Calculated properties

bare Pt(111) surface, surface Pt atom (bonded to H and 9 Pt; 0.1 Å above the adsorbate-free surface's top heavy atom) beside the adsorbed product of the step OH* → O* + H* (earlier: OH is adsorbed alone), adsorbed at a surface density of 0.94 × 10¹⁴ per cm² / RPBE ΔSCF on r²SCAN+rVV10 geometries (remark: the program warned about the relaxation's electronic state; the product may have lower forms) / Pt 4f7/2 binding energy (referenced to the Fermi level, calibrated to one measured line): 71.52 eV / Pt 4f7/2 CLS relative to the substrate component: 0.46 eV